[GGA-PBEsol] tungsten disilicide (space group I4/mmm, No. 139), C11b structure, in tension along [101], other stresses relaxed (remark: not checked against measurements; in r2SCAN an instability sets in before the peak): engineering tensile strain at the peak stress = 15 %
[GGA-PBEsol] MoSi2 (space group I4/mmm), C11b structure, in tension along [101], other stresses relaxed (remark: not checked against measurements; in r2SCAN an instability sets in before the peak): engineering tensile strain at the peak stress = 15 %
[r²SCAN] TaC (space group Fm-3m), in tension along [100], other stresses relaxed (remark: not checked against measurements; in r2SCAN an instability sets in before the peak): engineering tensile strain at the peak stress = 15 %
[GGA-PBEsol] Ru2Al3 (space group I4/mmm, No. 139), Os2Al3-type structure, in tension along [100], other stresses relaxed (remark: not checked against measurements): engineering tensile strain at the peak stress = 11.2 %
[RPBE] titanium disilicide (space group Fddd, No. 70), C54 structure, axes b < a < c, in tension along [011], other stresses relaxed (remark: not checked against measurements; in r2SCAN an instability sets in before the peak): engineering tensile strain at the peak stress = 17.5 %
[GGA-PBEsol] Ir (space group Fm-3m), in tension along [110], other stresses relaxed (remark: not checked against measurements; in r2SCAN an instability sets in before the peak): engineering tensile strain at the peak stress = 10 %
[r²SCAN] BaTiO3 (space group P4mm), tetragonal perovskite structure, in tension along [110], other stresses relaxed (remark: not checked against measurements; in r2SCAN the structure is unstable, or nearly so, even before it's strained; another distortion may set in much earlier; earlier instabilities weren't tested): engineering tensile strain at the peak stress = 42.5 %
[RPBE] silicon carbide (space group F-43m, No. 216), in tension along [100], other stresses relaxed (remark: not checked against measurements): engineering tensile strain at the peak stress = 32.5 %
[GGA-PBEsol] niobium metal (space group Im-3m, No. 229), in tension along [100], other stresses relaxed (remark: not checked against measurements; in r2SCAN an instability sets in before the peak): engineering tensile strain at the peak stress = 17.5 %
[RPBE] aluminum oxide (space group R-3c, No. 167), corundum-type structure, in tension along [2-1-10], other stresses relaxed (remark: not checked against measurements; in r2SCAN an instability sets in before the peak): engineering tensile strain at the peak stress = 15 %
[GGA-PBEsol] lithium tantalate (space group R3c, No. 161), LiNbO3-type structure, in tension along [0001], other stresses relaxed (remark: not checked against measurements; in r2SCAN an instability sets in before the peak): engineering tensile strain at the peak stress = 20 %
[GGA-PBEsol] LN (space group R3c, No. 161), LiNbO3-type structure, in tension along [2-1-10], other stresses relaxed (remark: not checked against measurements): engineering tensile strain at the peak stress = 8.0 %